crystal; system; method; remark; upper-limit estimate of log10(k∞ / s⁻¹) at T = 200 °C; upper-limit estimate of log10(k∞ / s⁻¹) at T = 300 °C; upper-limit estimate of log10(k∞ / s⁻¹) at T = 400 °C
gas-phase reaction Cu(tfac) → Cu + tfac; tfac: trifluoroacetylacetonato; a collision-limit estimate on PBE0-D3(BJ); not checked against measurements; -19.1; -12.8; -8.3
gas-phase reaction Si(NEtMe)(OMe)3 → Si(OMe)3 + NEtMe; -; a collision-limit estimate on r2SCAN-D4//PBE0-D3(BJ); not checked against measurements; -22.3; -14.9; -9.6
gas-phase reaction GaCl(OiPr)2 → GaCl(OiPr) + OiPr; -; a collision-limit estimate on PBE0-D3(BJ); not checked against measurements; -18.5; -11.7; -7.0
gas-phase reaction Rh(C5Me5)(CO)2 → Rh(CO)2 + C5Me5; -; a collision-limit estimate on r2SCAN-D4//PBE0-D3(BJ); not checked against measurements; -17.2; -10.5; -5.8
the gas-phase reaction GaH2(SiMe3) → GaH2 + SiMe3; -; a collision-limit estimate on ωB97M(2)//PBE0-D3(BJ); not checked against measurements; -14.5; -8.9; -5.0
gas-phase reaction [LaCl3]2 → 2 LaCl3; -; a collision-limit estimate on CCSD(T)//PBE0-D3(BJ); not checked against measurements; -3.6; 0.4; 3.2
gas-phase reaction Cr(CO)5(PEt3) → Cr(CO)5 + PEt3; -; a collision-limit estimate on ωB97M-V//PBE0-D3(BJ); not checked against measurements; -2.2; 1.7; 4.4
the gas-phase reaction GeH2Me2 → GeHMe2 + H; -; a collision-limit estimate on ωB97M(2)//PBE0-D3(BJ); not checked against measurements; -22.5; -15.6; -10.7
gas-phase reaction Pt(tfac)2 → Pt(tfac) + tfac; tfac: trifluoroacetylacetonato; a collision-limit estimate on PBE0-D3(BJ); not checked against measurements; -28.8; -19.8; -13.5
gas-phase reaction HfF(OMe)3 → Hf(OMe)3 + F; -; a collision-limit estimate on CCSD(T)//PBE0-D3(BJ); not checked against measurements; -54.7; -41.8; -32.7
gas-phase reaction AsH2Et → AsH2 + Et; -; a collision-limit estimate on PBE0-D3(BJ); not checked against measurements; -8.2; -3.4; -0.1
gas-phase reaction Ru(CO)4(PMe3) → Ru(CO)4 + PMe3; -; a collision-limit estimate on PBE0-D3(BJ); not checked against measurements; -2.5; 1.4; 4.1
gas-phase reaction Hf(NHMe)(NMe2)3 → Hf(NMe2)3 + NHMe; -; a collision-limit estimate on ωB97M(2)//PBE0-D3(BJ); not checked against measurements; -27.3; -19.3; -13.6
gas-phase reaction Ru(PhEt)(C4H6) → Ru(PhEt) + butadiene; C4H6: butadiene, PhEt: ethylbenzene; a collision-limit estimate on CCSD(T)//PBE0-D3(BJ); not checked against measurements; -20.3; -13.1; -8.1
the gas-phase reaction Cu(EtCp) → Cu + EtCp; -; a collision-limit estimate on ωB97M(2)//PBE0-D3(BJ); not checked against measurements; -9.9; -5.3; -2.0
gas-phase reaction CuCp2 → CuCp + Cp; -; a collision-limit estimate on ωB97M-V//PBE0-D3(BJ); not checked against measurements; -2.2; 1.4; 3.9
gas-phase reaction ZrMe(OMe)3 → ZrMe(OMe)2 + OMe; -; a collision-limit estimate on ωB97M-V//PBE0-D3(BJ); not checked against measurements; -34.4; -25.0; -18.3
the gas-phase reaction Cu(acac)(PEt3) → Cu(acac) + PEt3; acac: acetylacetonato; a collision-limit estimate on CCSD(T)//PBE0-D3(BJ); not checked against measurements; -2.4; 1.3; 3.9
the gas-phase reaction Pt(MeCp)Me3 → PtMe3 + MeCp; -; a collision-limit estimate on r2SCAN-D4//PBE0-D3(BJ); not checked against measurements; -9.3; -4.0; -0.3
the gas-phase reaction Ir(CO)3(NO) → Ir(CO)2(NO) + CO; -; a collision-limit estimate on ωB97M-V//PBE0-D3(BJ); not checked against measurements; 6.3; 8.4; 9.9
gas-phase reaction RhCp(CO)(CNMe) → RhCp(CO) + CNMe; CNMe: methyl isocyanide; a collision-limit estimate on r2SCAN-D4//PBE0-D3(BJ); "not checked against measurements; the program warned about an electronic state; a ground state's spin is unsure"; -10.0; -5.2; -1.8
gas-phase reaction SiMe3(OtBu) → SiMe2(OtBu) + Me; -; a collision-limit estimate on r2SCAN-D4//PBE0-D3(BJ); not checked against measurements; -20.5; -13.6; -8.9
the gas-phase reaction Al(MeCp)3 → Al(MeCp)2 + MeCp; -; a collision-limit estimate on CCSD(T)//PBE0-D3(BJ); not checked against measurements; -8.5; -3.4; 0.3
gas-phase reaction WOCl4(thf) → WOCl4 + THF; thf: tetrahydrofuran; a collision-limit estimate on ωB97M-V//PBE0-D3(BJ); not checked against measurements; 9.4; 11.0; 12.1